Relaxed structures from a DFT study of a Ga vacancy near the interface of HfO2 on GaN(0001)

They can include metastable forms and reference structures, such as a clean host or a free molecule. Learned potentials proposed many of the starting structures, and made any amorphous part.

A periodic cell (Ga74H4Hf36N75O73, net moment 1 μB), relaxed in r2SCAN:
262
Lattice="11.4785 0 0 -0.4415 11.47 0 0.3635 -0.1144 23.3649" pbc="T T T"
N 8.916 2.639 0.017
N 5.77 3.418 0.048
N 10.26 7.895 0.038
N 6.714 0.447 0.054
N 0.58 1.655 0.139
N 2.577 4.029 0.134
N 4.864 6.418 0.106
N 0.988 10.284 0.079
N 10.952 4.761 0.153
N 8.004 5.661 0.234
N 1.842 7.082 0.225
N 7 8.653 0.179
N 4.156 9.368 0.175
N 3.654 1.016 0.298
N 9.332 10.965 0.266
Ga 4.381 4.601 0.73
Ga 0.535 8.469 0.708
Ga 8.824 9.107 0.662
Ga 2.796 10.627 0.735
Ga 8.48 0.876 0.756
Ga 5.387 1.661 0.838
Ga 10.708 2.946 0.779
Ga 7.529 3.819 0.767
Ga 1.238 5.29 0.824
Ga 9.822 6.144 0.813
Ga 5.846 10.104 0.818
Ga 2.243 2.24 0.886
Ga 6.632 6.883 0.925
Ga 3.573 7.647 0.937
Ga -0.34 11.448 0.932
N 8.474 0.781 2.715
N 7.577 3.827 2.736
N 4.46 4.587 2.718
N 0.519 8.41 2.693
N 8.893 9.154 2.672
N 2.746 10.683 2.719
N 5.386 1.556 2.768
N 2.281 2.271 2.811
N 10.674 3.013 2.758
N 1.365 5.327 2.77
N 9.777 6.12 2.763
N 6.675 6.864 2.824
N 3.6 7.634 2.838
N 5.836 9.987 2.764
N -0.367 11.439 2.828
Ga 6.72 0.285 3.404
Ga 3.623 0.993 3.392
Ga 0.511 1.763 3.438
Ga 8.904 2.547 3.4
Ga 5.805 3.341 3.405
Ga 2.715 4.067 3.405
Ga 11.084 4.81 3.396
Ga 8.024 5.596 3.425
Ga 4.912 6.338 3.441
Ga 1.808 7.119 3.396
Ga 10.226 7.914 3.363
Ga 7.148 8.675 3.386
Ga 4.073 9.438 3.403
Ga 0.988 10.166 3.386
Ga 9.32 10.928 3.372
N 6.723 0.231 5.341
N 3.628 0.987 5.333
N 1.849 7.103 5.35
N 10.238 7.886 5.324
N 7.16 8.633 5.338
N 4.076 9.396 5.346
N 0.972 10.168 5.326
N 9.345 10.931 5.323
N 0.52 1.757 5.375
N 8.906 2.524 5.362
N 5.822 3.297 5.362
N 2.743 4.049 5.357
N 11.112 4.808 5.353
N 8.031 5.579 5.374
N 4.952 6.333 5.375
Ga 8.479 0.726 6.001
Ga 5.396 1.489 5.981
Ga 2.3 2.254 5.981
Ga 10.673 3.028 6.008
Ga 7.586 3.797 6.022
Ga 4.501 4.567 6.029
Ga 1.408 5.312 5.982
Ga 9.803 6.102 5.984
Ga 6.71 6.861 6.029
Ga 3.632 7.609 5.998
Ga 0.527 8.39 5.965
Ga 8.916 9.157 5.992
Ga 5.843 9.908 5.989
Ga 2.743 10.668 5.963
Ga 11.112 11.43 5.974
N 11.557 -0.04 7.926
N 5.415 1.435 7.92
N 2.303 2.229 7.929
N 1.432 5.288 7.942
N 9.822 6.091 7.937
N 3.657 7.567 7.949
N 0.548 8.384 7.906
N 8.943 9.162 7.939
N 5.862 9.865 7.919
N 2.736 10.65 7.879
N 8.491 0.695 7.95
N 10.682 3.015 7.969
N 7.59 3.778 7.99
N 4.514 4.551 7.982
N 6.73 6.844 7.989
Ga 3.641 0.935 8.542
Ga 1.88 7.103 8.485
Ga 0.986 10.178 8.536
Ga 6.737 0.145 8.609
Ga 0.537 1.722 8.573
Ga 8.909 2.465 8.577
Ga 5.79 3.221 8.574
Ga 2.762 3.999 8.569
Ga 11.137 4.812 8.569
Ga 8.065 5.579 8.606
Ga 10.261 7.891 8.558
Ga 7.195 8.633 8.62
Ga 4.07 9.378 8.581
Ga 9.382 10.925 8.648
Ga 4.969 6.327 8.721
O 1.654 7.034 10.351
N 4.06 9.446 10.417
N 3.634 0.943 10.469
N 8.899 2.436 10.541
N 5.783 3.078 10.491
N 2.707 3.921 10.522
N 11.175 4.786 10.541
N 10.29 7.918 10.486
N 0.984 10.192 10.478
N 6.795 0.05 10.57
N 0.51 1.712 10.556
N 8.195 5.52 10.586
N 5.402 6.4 10.645
N 7.31 8.695 10.571
N 9.429 10.967 10.633
Ga 10.656 3.013 11.048
Ga 7.526 3.728 10.965
Ga 0.579 8.43 11.026
Ga 5.442 1.277 11.104
Ga 2.291 2.118 11.1
Ga 1.494 5.283 11.056
Ga 9.942 6.139 11.149
Ga 2.792 10.589 11.09
Ga 5.73 9.694 11.166
Ga 8.464 0.652 11.273
Ga 7.082 6.953 11.258
Ga 9.025 9.191 11.31
Ga 11.184 11.411 11.283
Ga 4.353 4.012 11.461
N 5.196 5.605 11.712
O 7.327 3.418 12.789
O 1.77 5.615 12.797
O 5.44 0.978 12.916
O 10.525 2.888 12.944
O 0.797 8.573 12.89
O 5.371 9.107 12.892
H 9.062 9.191 12.868
O 2.602 10.82 12.925
O 2.38 1.955 12.994
O 10.16 6.616 12.951
O 0.364 0.033 13.193
O 7.224 6.739 13.212
O 8.379 0.744 13.297
O 4.481 3.728 13.366
Hf 6.245 4.897 13.739
Hf 0.772 6.796 13.908
Hf 3.914 0.894 14.03
Hf 0.611 2.018 14.021
Hf 8.786 2.664 13.989
Hf 5.658 7.95 14.343
Hf 1.18 10.087 14.261
O 4.699 6.156 14.373
O 8.345 4.594 14.71
Hf 9.051 6.443 14.652
O 1.49 3.621 14.84
O 7.123 9.302 14.864
O 10.949 5.768 15.023
Hf 3.593 4.471 15.116
Hf 7.192 11.339 15.059
O 2.822 10.772 15.333
O 10.278 2.126 15.441
O 2.168 5.981 15.384
O 1.308 8.211 15.411
O 5.609 0.478 15.559
O 1.265 1.032 15.646
O 7.768 1.923 15.732
O 3.832 2.339 15.657
O 5.756 4.129 15.666
O 7.186 6.838 15.765
O 11.281 10.086 15.78
O 4.315 8.524 15.949
O 9.596 7.876 16.199
O 8.75 10.933 16.15
Hf 0.563 4.711 16.35
Hf 7.769 8.769 16.739
Hf 11.101 0.254 16.773
Hf 5.786 2.27 16.793
Hf 2.908 7.294 16.757
Hf 4.211 10.51 16.782
O 9.948 4.687 17.004
O 4.445 5.793 16.998
O 6.328 10.269 17.036
O 2.537 4.205 17.065
Hf 2.354 2.088 17.204
Hf 9.161 2.863 17.174
Hf 11.373 8.522 17.173
O 0.309 3.025 17.404
Hf 6.529 5.569 17.38
O 7.301 3.562 17.611
O 0.449 6.389 17.553
O 3.594 0.484 17.816
O 1.933 8.869 17.797
O 6.661 7.627 18.08
O 1.065 0.844 18.218
O 9.89 1.308 18.219
O 4.331 2.813 18.235
O 10.674 10.166 18.194
O 6.141 0.923 18.349
O 8.288 5.927 18.642
O 8.202 9.548 18.676
O 4.469 9.781 18.726
Hf 3.614 4.77 18.767
Hf 10.232 5.684 18.764
O 3.004 6.747 18.819
O 10.371 7.708 19.091
Hf 6.396 10.565 19.144
O 5.65 5.011 19.181
Hf 11.555 2.256 19.335
O 2.012 3.272 19.386
O 10.056 3.724 19.479
Hf 2.872 8.87 19.612
Hf 4.336 1.07 19.694
Hf 7.88 7.638 19.776
Hf 9.679 10.507 19.924
O 8.339 0.184 20.398
O 2.508 10.675 20.404
O 6.476 9.007 20.52
O 11.283 0.624 20.57
O 5.738 0.037 20.747
O 5.527 2.504 20.709
O 1.438 7.921 20.842
O 3.832 4.762 20.954
O 9.939 5.932 20.95
O 4.059 7.878 20.979
O 9.086 8.796 21.023
O 2.81 1.56 21.129
Hf 6.064 4.44 21.075
O 1.275 5.301 21.089
O 11.285 9.817 21.061
O 7.89 3.473 21.169
O 6.859 6.464 21.166
Hf 10.892 7.819 21.235
O 11.592 2.976 21.308
Hf 7.115 1.361 21.479
Hf 2.072 3.466 21.504
Hf 9.911 3.986 21.622
Hf 2.683 6.513 21.601
Hf 1.046 11.359 21.569
Hf 5.75 8.059 22.075
H 3.991 1.004 22.648
H 8.233 5.786 22.611
H 9.774 10.905 22.618

A periodic cell (Ga74H4Hf36N75O73, charge +1), relaxed in r2SCAN:
262
Lattice="11.4785 0 0 -0.4415 11.47 0 0.3635 -0.1144 23.3649" pbc="T T T"
N 8.911 2.649 0.019
N 5.762 3.44 0.044
N 10.259 7.901 0.037
N 6.712 0.457 0.052
N 0.579 1.671 0.136
N 2.571 4.042 0.137
N 4.856 6.432 0.114
N 0.985 10.294 0.078
N 10.946 4.768 0.151
N 7.999 5.671 0.236
N 1.837 7.09 0.233
N 6.998 8.662 0.178
N 4.152 9.378 0.175
N 3.65 1.03 0.297
N 9.33 10.976 0.263
Ga 4.372 4.615 0.736
Ga 0.531 8.479 0.708
Ga 8.823 9.116 0.658
Ga 2.793 10.64 0.733
Ga 8.477 0.886 0.758
Ga 5.384 1.677 0.831
Ga 10.703 2.956 0.781
Ga 7.525 3.83 0.768
Ga 1.229 5.299 0.828
Ga 9.817 6.152 0.812
Ga 5.843 10.114 0.816
Ga 2.24 2.251 0.89
Ga 6.63 6.892 0.93
Ga 3.565 7.661 0.944
Ga -0.343 11.462 0.928
N 8.469 0.791 2.717
N 7.571 3.837 2.737
N 4.454 4.599 2.724
N 0.512 8.422 2.693
N 8.888 9.165 2.67
N 2.741 10.696 2.717
N 5.381 1.569 2.764
N 2.276 2.281 2.815
N 10.668 3.023 2.76
N 1.357 5.336 2.773
N 9.771 6.13 2.764
N 6.669 6.875 2.829
N 3.593 7.647 2.845
N 5.831 9.999 2.764
N -0.372 11.451 2.825
Ga 6.714 0.297 3.402
Ga 3.62 1.005 3.391
Ga 0.505 1.773 3.437
Ga 8.898 2.557 3.399
Ga 5.8 3.351 3.404
Ga 2.708 4.077 3.405
Ga 11.076 4.819 3.396
Ga 8.019 5.605 3.424
Ga 4.906 6.349 3.441
Ga 1.798 7.129 3.391
Ga 10.22 7.924 3.359
Ga 7.144 8.687 3.383
Ga 4.068 9.453 3.398
Ga 0.983 10.178 3.382
Ga 9.316 10.939 3.368
N 6.715 0.244 5.344
N 3.625 0.999 5.336
N 1.835 7.112 5.347
N 10.229 7.896 5.323
N 7.153 8.645 5.34
N 4.07 9.412 5.342
N 0.967 10.179 5.325
N 9.339 10.941 5.322
N 0.514 1.767 5.377
N 8.898 2.535 5.364
N 5.815 3.309 5.366
N 2.734 4.059 5.361
N 11.104 4.817 5.356
N 8.023 5.588 5.378
N 4.942 6.345 5.382
Ga 8.474 0.736 5.997
Ga 5.391 1.502 5.984
Ga 2.293 2.262 5.979
Ga 10.666 3.037 6.005
Ga 7.579 3.806 6.022
Ga 4.492 4.573 6.02
Ga 1.399 5.32 5.978
Ga 9.796 6.112 5.98
Ga 6.705 6.873 6.016
Ga 3.614 7.629 5.973
Ga 0.516 8.402 5.958
Ga 8.91 9.169 5.987
Ga 5.836 9.921 5.985
Ga 2.736 10.681 5.96
Ga 11.106 11.439 5.969
N 11.552 -0.034 7.924
N 5.412 1.456 7.932
N 2.298 2.236 7.93
N 1.422 5.294 7.943
N 9.812 6.1 7.939
N 3.627 7.596 7.928
N 0.535 8.394 7.902
N 8.933 9.169 7.938
N 5.854 9.878 7.92
N 2.732 10.662 7.881
N 8.486 0.704 7.95
N 10.675 3.021 7.97
N 7.581 3.787 7.999
N 4.503 4.565 7.989
N 6.717 6.853 7.996
Ga 3.636 0.945 8.541
Ga 1.857 7.111 8.476
Ga 0.98 10.185 8.533
Ga 6.734 0.159 8.606
Ga 0.531 1.726 8.568
Ga 8.905 2.471 8.575
Ga 5.786 3.239 8.586
Ga 2.747 4.003 8.569
Ga 11.126 4.816 8.564
Ga 8.06 5.586 8.599
Ga 4.934 6.362 8.615
Ga 10.252 7.9 8.555
Ga 7.189 8.649 8.616
Ga 4.064 9.397 8.576
Ga 9.378 10.933 8.643
O 1.653 7.032 10.344
N 4.067 9.415 10.421
N 3.641 0.934 10.471
N 8.896 2.438 10.543
N 5.774 3.118 10.523
N 2.684 3.909 10.527
N 11.156 4.788 10.541
N 10.284 7.921 10.486
N 0.987 10.19 10.476
N 6.79 0.066 10.571
N 0.504 1.707 10.552
N 8.164 5.538 10.585
N 7.306 8.709 10.569
N 9.427 10.973 10.63
N 5.4 6.407 10.659
Ga 10.658 3.008 11.049
Ga 7.543 3.729 10.979
Ga 0.577 8.428 11.024
Ga 5.441 1.289 11.117
Ga 2.281 2.093 11.099
Ga 1.473 5.281 11.051
Ga 9.935 6.144 11.149
Ga 2.796 10.574 11.09
Ga 5.733 9.717 11.171
Ga 8.465 0.653 11.277
Ga 7.136 6.999 11.311
Ga 9.032 9.205 11.308
Ga 11.185 11.407 11.282
Ga 4.305 3.971 11.49
N 5.179 5.616 11.583
O 7.346 3.439 12.802
O 1.812 5.629 12.779
O 5.446 0.973 12.923
O 10.539 2.876 12.942
O 0.797 8.563 12.886
O 5.391 9.055 12.876
H 9.048 9.189 12.866
O 2.613 10.803 12.925
O 2.405 1.95 12.993
O 10.151 6.612 12.953
O 0.376 0.03 13.188
O 7.227 6.701 13.212
O 8.38 0.733 13.298
O 4.535 3.749 13.351
Hf 6.312 4.86 13.857
Hf 0.794 6.788 13.904
Hf 3.923 0.868 14.043
Hf 0.629 2.009 14.02
Hf 8.81 2.634 13.997
O 4.722 6.129 14.307
Hf 1.183 10.074 14.262
Hf 5.659 7.935 14.363
O 8.365 4.563 14.743
Hf 9.081 6.423 14.672
O 1.511 3.619 14.825
O 7.132 9.28 14.868
O 10.972 5.739 15
Hf 3.597 4.462 15.121
Hf 7.2 11.322 15.077
O 2.827 10.748 15.333
O 10.293 2.114 15.436
O 2.188 5.973 15.368
O 1.311 8.198 15.406
O 5.612 0.458 15.569
O 1.283 1.022 15.642
O 3.845 2.335 15.648
O 7.778 1.906 15.74
O 5.768 4.114 15.695
O 7.18 6.793 15.749
O 11.286 10.079 15.778
O 4.315 8.497 15.944
O 9.603 7.851 16.2
O 8.759 10.916 16.158
Hf 0.577 4.696 16.347
Hf 7.776 8.746 16.748
Hf 11.111 0.248 16.775
Hf 5.794 2.238 16.824
Hf 2.9 7.274 16.769
Hf 4.213 10.483 16.786
O 9.966 4.691 16.996
O 4.444 5.78 16.976
O 6.335 10.251 17.035
O 2.545 4.193 17.058
Hf 2.366 2.074 17.206
Hf 9.172 2.867 17.183
Hf 11.388 8.517 17.177
O 0.316 3.008 17.393
Hf 6.532 5.556 17.41
O 0.482 6.382 17.53
O 7.31 3.544 17.625
O 3.611 0.471 17.809
O 1.944 8.866 17.797
O 6.662 7.606 18.077
O 1.079 0.837 18.22
O 9.898 1.302 18.213
O 4.327 2.796 18.241
O 10.681 10.162 18.19
O 6.156 0.909 18.361
O 8.305 5.926 18.637
O 8.21 9.521 18.675
O 4.476 9.766 18.728
Hf 3.61 4.753 18.776
Hf 10.25 5.683 18.759
O 3.013 6.733 18.818
O 10.427 7.701 19.082
Hf 6.406 10.543 19.148
O 5.645 4.995 19.187
Hf 11.558 2.25 19.334
O 2.002 3.286 19.387
O 10.056 3.719 19.461
Hf 2.876 8.859 19.619
Hf 4.332 1.04 19.708
Hf 7.876 7.616 19.796
Hf 9.688 10.49 19.922
O 8.346 0.16 20.393
O 2.522 10.674 20.401
O 6.48 8.987 20.52
O 11.285 0.616 20.567
O 5.745 0.013 20.75
O 5.523 2.48 20.717
O 9.933 5.93 20.938
O 1.455 7.918 20.852
O 3.829 4.747 20.959
O 4.064 7.866 20.979
O 9.097 8.772 21.013
O 2.801 1.56 21.117
Hf 6.059 4.414 21.096
O 1.273 5.306 21.1
O 11.293 9.806 21.056
O 7.888 3.457 21.164
O 6.851 6.446 21.174
Hf 10.908 7.805 21.237
O 11.58 2.975 21.302
Hf 7.122 1.341 21.472
Hf 2.06 3.464 21.514
Hf 9.903 3.983 21.618
Hf 2.693 6.504 21.617
Hf 1.048 11.353 21.565
Hf 5.745 8.057 22.087
H 3.984 1.021 22.648
H 8.225 5.794 22.614
H 9.768 10.924 22.615

A periodic cell (Ga74H4Hf36N75O73, charge -3), relaxed in r2SCAN:
262
Lattice="11.4785 0 0 -0.4415 11.47 0 0.3635 -0.1144 23.3649" pbc="T T T"
N 6.719 0.399 0.084
N 8.951 2.579 0.072
N 5.787 3.33 0.077
N 2.572 3.949 0.095
N 10.983 4.705 0.147
N 4.9 6.348 0.095
N 1.833 7.004 0.111
N 10.244 7.857 0.099
N 0.992 10.232 0.107
N 0.562 1.559 0.186
N 6.994 8.615 0.202
N 4.164 9.325 0.202
N 8.012 5.614 0.266
N 9.326 10.905 0.325
N 3.669 0.949 0.363
Ga 4.379 4.535 0.704
Ga 0.555 8.407 0.696
Ga 8.81 9.058 0.724
Ga 8.482 0.824 0.783
Ga 10.734 2.89 0.815
Ga 7.549 3.763 0.776
Ga 1.27 5.24 0.785
Ga 9.839 6.089 0.824
Ga 5.837 10.057 0.838
Ga 2.794 10.569 0.763
Ga 5.392 1.592 0.881
Ga 2.245 2.178 0.882
Ga 6.627 6.838 0.931
Ga 3.558 7.576 0.863
Ga -0.339 11.358 0.99
N 8.472 0.743 2.749
N 7.581 3.793 2.745
N 4.449 4.548 2.702
N 1.363 5.296 2.745
N 0.518 8.37 2.695
N 8.886 9.115 2.718
N 5.381 1.515 2.805
N 2.27 2.234 2.817
N 10.681 2.982 2.784
N 9.783 6.081 2.773
N 6.669 6.832 2.833
N 3.581 7.596 2.791
N 5.828 9.955 2.788
N 2.731 10.643 2.751
N -0.373 11.392 2.882
Ga 6.716 0.249 3.435
Ga 3.609 0.955 3.412
Ga 8.907 2.515 3.418
Ga 5.801 3.312 3.396
Ga 2.7 4.036 3.401
Ga 11.093 4.783 3.416
Ga 8.025 5.567 3.429
Ga 4.889 6.311 3.423
Ga 1.804 7.083 3.4
Ga 10.23 7.874 3.388
Ga 7.133 8.643 3.41
Ga 4.058 9.392 3.405
Ga 0.985 10.114 3.431
Ga 9.311 10.891 3.421
Ga 0.509 1.727 3.468
N 5.814 3.286 5.339
N 2.707 4.042 5.347
N 1.82 7.093 5.348
N 10.226 7.867 5.348
N 4.051 9.381 5.348
N 6.709 0.22 5.367
N 3.606 0.969 5.352
N 0.505 1.741 5.401
N 8.907 2.509 5.373
N 11.101 4.8 5.371
N 8.023 5.571 5.369
N 4.915 6.332 5.356
N 7.141 8.629 5.351
N 0.958 10.137 5.372
N 9.332 10.908 5.366
Ga 8.468 0.719 6.029
Ga 5.375 1.49 5.984
Ga 2.285 2.25 6
Ga 10.669 3.027 6.049
Ga 7.578 3.788 6.009
Ga 4.479 4.55 5.994
Ga 1.389 5.319 6.03
Ga 9.789 6.088 6.026
Ga 6.683 6.851 6.009
Ga 3.586 7.605 6.027
Ga 0.508 8.359 6.041
Ga 8.898 9.128 6.032
Ga 5.811 9.895 6.01
Ga 2.729 10.65 6.014
Ga 11.105 11.414 6.013
N 5.387 1.469 7.912
N 2.287 2.247 7.935
N 4.489 4.533 7.908
N 6.694 6.862 7.937
N 5.816 9.889 7.931
N 2.717 10.657 7.935
N 11.544 -0.031 7.957
N 8.475 0.712 7.97
N 10.678 3.036 8.009
N 7.586 3.784 7.95
N 1.397 5.322 7.973
N 9.789 6.09 7.976
N 3.588 7.602 7.953
N 0.499 8.371 7.975
N 8.905 9.142 7.976
Ga 6.69 0.183 8.599
Ga 3.624 0.964 8.572
Ga 0.541 1.736 8.612
Ga 8.896 2.496 8.597
Ga 5.8 3.255 8.557
Ga 2.737 4.038 8.561
Ga 8.003 5.592 8.601
Ga 4.909 6.332 8.639
Ga 7.128 8.64 8.633
Ga 0.956 10.16 8.589
Ga 11.119 4.847 8.665
Ga 1.855 7.122 8.719
Ga 10.216 7.873 8.67
Ga 4.048 9.369 8.669
Ga 9.362 10.91 8.65
N 6.736 0.189 10.531
N 3.632 1.01 10.491
N 5.827 3.185 10.476
N 2.764 4.027 10.493
N 8.021 5.577 10.538
N 5.014 6.199 10.482
N 4.067 9.521 10.515
N 0.935 10.19 10.521
N 0.567 1.751 10.584
N 8.9 2.48 10.564
N 1.656 7.087 10.594
N 10.153 7.898 10.617
N 7.121 8.663 10.574
N 9.389 10.926 10.609
N 11.108 4.827 10.659
Ga 7.54 3.791 11.037
Ga 2.376 2.271 11.133
Ga 10.68 3.024 11.074
Ga 4.549 4.531 11.098
Ga 1.503 5.325 11.122
Ga 6.614 6.879 11.11
Ga 0.48 8.421 11.133
Ga 2.741 10.651 11.094
Ga 8.455 0.665 11.151
Ga 5.405 1.438 11.167
Ga 5.732 9.897 11.218
Ga 11.593 -0.04 11.264
Ga 9.723 6.119 11.284
Ga 8.852 9.147 11.349
O 10.609 2.803 12.933
O 7.509 3.713 12.924
H 8.798 9.285 12.901
O 2.494 11.063 12.88
O 5.418 1.247 12.994
O 2.517 2.403 13.045
O 4.802 4.202 12.96
O 2.058 5.266 12.973
O 6.391 6.938 12.984
O 0.523 8.637 13.04
O 0.344 0.081 13.145
O 8.338 0.63 13.079
O 9.257 6.252 13.067
O 5.684 9.964 13.111
O 3.209 8.182 13.516
Hf 1.589 7.092 13.833
Hf 8.81 2.5 13.868
Hf 0.703 1.922 13.986
Hf 6.4 5.157 14.042
Hf 5.066 8.089 14.13
Hf 3.919 0.841 14.165
Hf 3.324 4.364 14.317
Hf 1.276 10.155 14.317
Hf 6.845 11.096 14.534
O 4.656 6.068 14.579
O 11.428 6.01 14.729
O 9.032 4.113 15.033
Hf 9.434 6.202 14.991
O 6.744 9.054 15.014
O 1.893 0.838 15.182
O 1.476 3.416 15.226
O 3.098 10.501 15.214
O 10.465 1.831 15.363
O 7.757 1.771 15.503
O 3.998 2.544 15.465
O 2.392 5.923 15.455
O 1.396 8.258 15.549
O 5.597 0.407 15.556
O 7.427 6.325 15.559
O 6.036 4.132 15.765
O -0.138 10.194 15.778
O 8.524 10.754 15.851
O 9.669 7.972 16.226
O 4.31 8.428 16.186
Hf 0.678 4.979 16.328
Hf 10.698 0.184 16.65
Hf 7.815 8.9 16.641
Hf 6.012 2.262 16.663
Hf 9.356 3.144 16.872
O 9.911 5.27 16.888
Hf 4.22 10.433 16.874
Hf 2.51 2.223 17.008
Hf 2.979 7.192 16.961
Hf -0.021 8.601 17.133
O 6.242 10.19 17.203
O 4.656 5.882 17.286
O 2.399 4.343 17.393
Hf 6.696 5.485 17.389
O 0.833 1.217 17.546
O 7.536 3.471 17.583
O 11.354 3.616 17.605
O 0.621 6.586 17.591
O 3.539 0.54 17.72
O 6.923 7.524 17.897
O 2.018 8.916 17.886
O 9.796 1.438 18.041
O 4.431 2.865 18.094
O 10.633 10.209 18.189
O 6.098 0.95 18.349
O 8.199 9.612 18.683
Hf 3.825 4.777 18.763
Hf 10.377 5.625 18.855
O 8.391 5.789 18.859
O 4.407 9.883 18.884
O 3.065 6.755 19.047
Hf 11.525 2.264 19.174
O 5.867 4.887 19.236
O 10.282 7.655 19.173
Hf 6.377 10.606 19.194
O 2.152 2.674 19.33
Hf 4.322 1.209 19.588
O 10.077 3.724 19.654
Hf 7.951 7.617 19.683
Hf 2.841 8.947 19.706
Hf 9.64 10.502 19.947
O 11.39 0.585 20.319
O 8.354 0.212 20.45
O 6.436 8.941 20.438
O 2.303 10.713 20.374
O 5.543 2.555 20.681
O 1.358 5.108 20.678
O 5.697 0.112 20.758
O 1.309 7.893 20.823
O 3.897 4.733 20.938
O 9.011 8.798 21.046
Hf 6.154 4.459 21.127
O 10.078 5.893 21.112
O 3.989 7.921 21.124
O 6.911 6.486 21.17
O 11.158 9.882 21.246
O 0.217 2.857 21.297
O 7.928 3.451 21.276
Hf 10.801 7.851 21.302
O 2.963 1.482 21.355
Hf 2.158 3.344 21.398
Hf 2.605 6.448 21.383
Hf 7.074 1.381 21.515
Hf 1.425 -0.037 21.625
Hf 9.999 3.925 21.673
Hf 5.785 8.022 22.037
H 8.281 5.733 22.638
H 3.991 0.937 22.709
H 9.791 10.784 22.678
